r2SCAN with HSE06 band edges run on c-BP, bismuth substitutional on phosphorus (Bi_{P}), under the most favourable growth conditions for the dopant, Δμ_Bi = 0 eV and Δμ_P = -0.7 eV relative to the elemental phases (remark: not converged with the cell's size; not checked against measurements) finished: formation energy with Fermi level at valence band top (charge 0) = 3.48 eV, formation energy with Fermi level in mid gap = 3.48 eV
HISS run on H interstitial in amorphous In-Sc-O (In:Sc = 5:1), mean of the values at the individual sites (remark: a learned potential made the glass; not checked against measurements; leaves out levels buried in the valence band, so may be too shallow; some of its traps are shallow in r2SCAN, and may ionise in a larger cell) finished: filled Kohn-Sham defect level relative to the conduction band minimum (charge -1, as a hydroxyl beside two trapped electrons) = -1.31 eV
rev-vdW-DF2 run on pristine Rh(111) slab, band of the C-H stretch of CH3 bonded to two Rh (the higher in wavenumber of 2 such; one mode per cell) at the reacting site before the step Me* + H* → CH4 (earlier: CH4 dissociates at a bond to H), lateral cell size 1.0 nm² finished: mean length of the stretching bonds = 1.103 Å
r2SCAN+rVV10 run on AlN(10-10) with coadsorbed OH and H, one on each first-layer Al and N atom, respectively, surface O atom (bonded to H and Al, and to In of the adsorbate; accepting an H bond from N, donating an H bond to O; level with the adsorbate-free surface's top heavy atom) beside intact adsorbed InMe3, adsorption density 1.08 nm⁻² (remark: the surface is metastable, as it has a lower form) finished: bond length O-H = 0.98 Å, bond length O-Al = 1.76 Å, bond length O-In (to the adsorbate) = 2.33 Å, hydrogen-bond length from H to its acceptor (accepted from N) = 2.29 Å, hydrogen-bond length from H to its acceptor (donated to O) = 1.80 Å
HSE06 on r2SCAN geometries run on heavily Be-doped 4H-SiC (P6_3mc) with 2.78% substitution on the Si sublattice (1.3×10²¹ cm⁻³), ordered array of neutral impurities on hexagonal (h) sites, 4 nearest-neighbor C, pure host's r2SCAN lattice, local symmetry 3m, spin-orbit coupling neglected (remark: not checked against measurements) finished: calculated band gap of the undoped host = 3.137 eV
HSE06 on r2SCAN geometries run on amorphous InGaZnO_x (In/Ga/Zn molar ratio 2/3/1), Ga atom (bonded to 4 O; to 5 O without the defect; 2.66 Å from the defect) at an O vacancy holding two H (charge +2; as one H on metal and a hydroxyl; the missing O was bonded to 2 In and 2 Ga; nearest metals Ga at 1.9 Å, Ga at 2.4 Å, In at 2.5 Å, In at 3.0 Å and In at 3.4 Å) (remark: such values missed their lab check; a learned potential made the glass) finished: quadrupole coupling C_Q of ⁷¹Ga = -13.3 MHz
harmonic transition-state theory on optB88-vdW//rev-vdW-DF2 run on reaction Ru(tmm)(CO)3* → Ru(tmm)(CO)2* + CO* on Ru(10-15) precovered with 2.4 tmm per nm², 1.69 nm² cell, tmm: trimethylenemethane (remark: the same calculation in rev-vdW-DF2 missed its lab check on clean surfaces' barriers; may be too fast, as any rise to the separated fragments isn't counted) finished: log10 of the reaction probability per collision from the gas (300 °C, if the layer doesn't block it) = 0.0
r2SCAN+rVV10 run on GeO2 in non-crystalline form, reaction Ge-O + HBr → Ge-Br + H-O of one molecule with one Ge-O bond, one typical scissile bond of 1.75 Å in the bare host, first coordination shell of the Ge to be attacked: 4 O, of the leaving O: 2 Ge subtending 135° (remark: a learned potential made the glass) finished: Bader charge of the attacked Ge = 2.53 e, Bader charge of the leaving O = -1.27 e
transition-state theory with Eckart tunneling on PW6B95-D3(BJ)//ωB97X-D3(BJ) run on the gas-phase addition Mo((CH3)3CN)2(N(CH3)2)2 + BH3 → MoH(BH2NC(CH3)3)((CH3)3CN)(N(CH3)2)2 (remark: not checked against measurements; in ωB97M-V at 300 °C it's limited by collisions, so only an upper bound; overstated, as the saddle lies below the reactants; may be far slower at low pressure; the pair may be trapped as a complex) finished: log10 of the rate constant in cm³ molecule⁻¹ s⁻¹ (100 °C, high-pressure limit) = -9.2, log10 of the rate constant in cm³ molecule⁻¹ s⁻¹ (200 °C, high-pressure limit) = -9.2, log10 of the rate constant in cm³ molecule⁻¹ s⁻¹ (300 °C, high-pressure limit) = -9.2, log10 of the rate constant in cm³ molecule⁻¹ s⁻¹ (400 °C, high-pressure limit) = -9.5
PBEsol ΔSCF on r2SCAN+rVV10 geometries run on clean β-Si3N4(0001) surface, N atom (in C6H18N3Si; bonded to 2 C and Si, and to Si of the surface; N-C 1.49 to 1.50 Å, N-Si 2.02 Å, N-surface Si 1.81 Å) of reacted SiH(NMe2)3 (split into C6H18N3Si (on N and Si) and H (on N)), adsorption density 0.67 nm⁻² (remark: not checked against measurements; the surface is metastable, as it has a lower form; other products may be lower) finished: core-level N 1s binding-energy shift (relative to N bonded to 2 C and Si in gaseous SiH(NMe2)3) = 1.80 eV
LDA + Kubo-Greenwood on PBEsol geometries run on NiSi in Pnma, randomly distributed substitutional Ru on Ni sites, c = 12.0/100 per lattice site, or 24% relative to Ni sites only, static ions, directional average (remark: a cell changed shape, which a film might not allow) finished: residual resistivity = 171 μΩ cm, residual resistivity per defect concentration = 14 μΩ cm per % of sites
RPBE run on single W adatom on the Cu(111) surface alloy with 25 at.% Ru in the outermost layer (remark: not checked against measurements; the adatom is metastable, as it's lower once it enters or rearranges the surface; the slab's magnetism may be an artefact; the added element's arrangement is assumed) finished: hopping diffusion barrier in the easiest direction = 0.567 eV, barrier for exchange with a surface atom = 0.826 eV
RPBE//r2SCAN+rVV10 run on amorphous SiO2 with 4.1 F per nm², etch step (*O)3SiF + HF(g) + H2O(g) → (*O)2SiF2 + *OH + H2O(g) (HF breaking the Si-O back bond, with H2O as the proton's relay), at the Si that starts bonded to F at 1.56, O at 1.61, O at 1.62 and O at 1.64 Å, whose 1.64 Å bond breaks, 1.45 nm² cell (remark: not checked against measurements; one patch of a glass that a learned potential made; one site of one small amorphous model; the surface is metastable, as it has a lower form) finished: co-adsorption energy of both molecules before reaction (negative if bound) = -0.09 eV, reaction energy (from the separated reactants to the separated products) = -1.23 eV, reaction energy (from the separated reactants to the separated products, at the best site found) = -1.31 eV, reaction energy (from the separated reactants to the adsorbed products, before desorption) = -1.48 eV, desorption energy of the gaseous product = 0.25 eV
PBEsol on HSE06 geometries run on 4H-SiC, gallium substitutional on silicon paired with a magnesium substitutional on silicon (Ga_{Si}–Mg_{Si}), 4H polytype, charge -1, spin 1, on the hexagonal site of Si and the quasi-cubic site of Si, about C1 symmetry, nucleus: C with 2 Si at 1.81 to 1.82 Å, 1 Ga at 1.98 Å and 1 Mg at 2.11 Å, with the most spin (remark: the ground state is unsure) finished: isotropic ¹³C hyperfine coupling a = 15.3 MHz, axial ¹³C hyperfine coupling b (A∥ = a + 2b) = 19.9 MHz, net spin on the atom (in its Voronoi cell) = 0.448 electrons
rev-vdW-DF2 with HSE06 band edges run on MgZnSe2 in P-4m2, nitrogen interstitial (N_{i}), ordered alloy, chemical potentials referenced to the elemental phases (remark: a lower state may be missing; not checked against measurements) finished: formation energy with Fermi level in mid gap = 3.06 eV, most stable charge with Fermi level in mid gap = -1 e
r2SCAN+rVV10 + harmonic transition-state theory on rescaled r2SCAN geometries and vibrations run on Re in P63/mmc, C migration by the interstitial mechanism, in the slowest direction, along [001] (remark: the same calculation in r2SCAN missed its lab check on diffusivities) finished: log10 of the diffusivity in m²/s (100 °C) = -45.2, log10 of the diffusivity in m²/s (400 °C) = -27.7, log10 of the diffusivity in m²/s (800 °C) = -19.5, activation energy of diffusion (Arrhenius slope at 400 °C) = 2.92 eV, log10 of the diffusion prefactor D0 in m²/s (400 °C) = -5.8